First-principles data

LAK on r2SCAN geometries predicts that an H atom (of a hydroxyl; nearest O at 0.992 and 1.68 Å; its O has Zn at 2.04 Å (which has 4 O), In at 2.10 Å (4 O)) at interstitial H (charge -1; as a hydroxyl; nearest metals Zn at 2.6 Å, Ga at 2.7 Å, In at 2.7 Å, Zn at 2.8 Å and Ga at 2.8 Å) in amorphous InGaZnO4 (remark: such values missed their lab check, which had only other elements; a learned potential made the glass; metals trap two of the electrons, and in HSE06 such forms are almost never as stable as charge +1) has a quadrupole coupling C_Q of ²H of 0.207 MHz and a field-gradient asymmetry η of 0.05.